Calculations on the recoil ejection of HfF2 from the surface of fluorinated monoclinic HfO2(-111), with 18.3 F per nm², then modified (O replaced by 2 F: 2.3 per nm²) (COM kick to HfF2 along the outward normal, E_recoil = 10.04 eV, 5 Hf-F bonds to slab, group's Hf at depth 1.52 Å from topmost atom, A_cell = 1.31 nm², T = 0 K, one run) with r2SCAN molecular dynamics (remark: may be off, as the trajectory didn't conserve energy well) yield a potential energy gained by the system at time 20.04 fs of 1.35 eV, a potential energy gained by the system at time 38.04 fs of 2.90 eV, a potential energy gained by the system at time 59.04 fs of 4.01 eV, a potential energy gained by the system at time 89.04 fs of 4.90 eV, a potential energy gained by the system at time 130.93 fs of 4.63 eV and a potential energy gained by the system at time 177.77 fs of 5.26 eV.